| crystal | space group | theory | formation energy [eV per atom] |
|---|---|---|---|
| CdCsLaN₂ | Cmc2₁ | GGA-PBEsol | -0.32 |
| Hf₂NbO₈Zr | C222 | DFT-LDA | -3.62 |
| ordered CsBr₀.₂₅Cl₀.₇₅ | Im3̄m | GGA-PBEsol | -1.98 |
| ordered Mg₀.₅Cd₀.₅S₀.₅Te₀.₃₇₅Se₀.₁₂₅ | Imm2 | GGA-PBEsol | -0.82 |